DFT results

crystal	symmetry	case	theory	remark	result	observed
rock-salt magnesium telluride	-	-	HSE06 hybrid DFT	-	theoretical band gap 1.04 eV	MgTe (phase not stated): band gap 3.49 eV
rhombohedral Pb2Zn3STe4	R3m, #160	-	optB88-vdW	-	formation energy per atom -0.35 eV atom⁻¹	-
tetragonal BSi2As	I-42d, #122	-0.75% (001) biaxial strain	r2SCAN meta-GGA	without LO-TO splitting	ω_max(Γ) 765 1/cm	-
Ir2PtRhAl2	P4mm	-	HSE06 hybrid DFT	doubtful	average DOS within approximately ±0.4 eV of the Fermi level 0.463 states/eV per atom	-
monoclinic WNbS2TeSe	Pm, #6	-	HISS+SOC	-	average DOS within approximately ±0.4 eV of the Fermi level 0.261 states/eV per atom	-
hexagonal Ta3Ti2N5	P-6m2, #187	-	DFT (PBEsol)	-	theoretical density 11.51 g/cc; mean NN distance 2.173 Å; lattice parameter a 2.909 Å; unit cell dimension c 13.95 Å; mean bond length between the Ti site and its 6 nearest neighbours 2.159 Å	-
Hg2ZnSe3	P3m1	at 8 GPa	Stillinger-Weber (force field)	-	cell volume per atom 23.3 Å3/atom	-
rhombohedral ScSbCr2O6	R3, #146	-	DFT (PBEsol)	not the ground state; doubtful	me* 2.48 m₀	-
TiSi3C4	Amm2	-1% biaxial strain in the (001) plane	M08-SO	-	theoretical band gap 4.79 eV	-
trigonal Be3Zn3S4Te2	P3m1, #156	-	TASK	-	me* 0.29 m₀	-
hexagonal MgZrAu2Si2	P-6m2, #187	-	r2SCAN meta-GGA	-	cell volume per atom 17.5 Å3/atom	-
monoclinic Ta2PdAuAl2	C2/m, #12	-	HSE03	-	compression modulus 191 GPa	-
tetragonal Mg2TeF2	I4/mmm, #139	-	PET-MAD-S 1.6 (machine-learned potential)	-	single-crystal elastic constant C44 10.30 GPa; Poisson's ratio νH in the Hill approximation 0.312; longitudinal wave velocity of the polycrystalline aggregate 4.791 km/s; polycrystalline shear wave velocity 2.503 km/s; Debye temperature from elastic wave velocities 334.3 K	-
tetragonal LaLuS2	P4/mmm, #123	-	HSE06 hybrid DFT	-	average DOS within approximately ±0.2 eV of the Fermi level 0.428 states/eV per atom; mean Fermi speed 8.474 10⁵ m/s; GH 42.43 GPa; isotropic Young's modulus in the Voigt–Reuss–Hill (VRH) scheme 110.8 GPa; single-crystal elastic constant C11 150.9 GPa; single-crystal elastic constant C12 108.0 GPa	-
CaCu4Sb2	R-3m	-	SOGGA	-	cell volume per atom 17.6 Å3/atom	-
VMoS2Se2	P-6m2	-	r²SCAN+rVV10	-	formation energy per atom -0.93 eV atom⁻¹	-